| Compound | Space group | Case | Theory | Remark | Result | lab value |
|---|---|---|---|---|---|---|
| WMoTe4 | Cm | 2D slab, 2-layer slab | r2SCAN | doubtful | E_vac − E_VBM 4.94 eV | - |
| BaSrCd4P4 | P-1 | - | HSEsol | - | calculated width of the largest electronic gap close to E_F 1.348 eV; calculated occupied-unoccupied gap 1.348 eV | - |
| wurtzite MgO | P63mc | (10-10) face, film thickness 8.6 Å | HSE06@PBE | - | calculated E_g^dir 4.530 eV | bulk MgO (rock-salt, Fm-3m): band gap 7.8 eV (approximate) |
| BaClBr | P4/nmm | (100) face, film thickness 7.4 Å | PBEsol | - | E_vac − E_VBM 7.27 eV | - |
| Ga4AlP4As | Imm2 | - | PBEsol | doubtful | m_e* 0.32 m_e | - |
| ZnHgS2 | P-4m2 | - | WC | doubtful: it includes the strain energy of another functional's geometry | mixing energy relative to ZnS and HgS in the F-43m structure 18.43 meV per atom | - |
| HfTiS2Se2 | Cm | - | PBE+D3(BJ) | - | volume 21.2 Å³/atom | - |
| 1T-SnSe2 | - | 2D slab, 3-layer slab | r2SCAN+rVV10 | - | E_vac − E_VBM 6.24 eV | - |